{"compound": "one NO molecule on free-standing nanoporous graphene (one C6 ring removed, 6 pore-edge C atoms replaced by O)", "system": "at the maximum of the minimum-energy path through the sheet", "method": "r2SCAN+rVV10", "distance between the center of mass and the sheet midplane [Å]": 0.59, "centre-of-mass distance from the centre of the defect measured parallel to the sheet [Å]": 0.00, "angle between the line from the molecule's N to its O and the normal that points away from the sheet [degrees]": 0, "net Bader charge on the molecule [e]": -0.01, "smallest separation between nitrogen in the molecule and oxygen in the sheet [Å]": 2.83, "N–O bond length of the molecule [Å]": 1.159}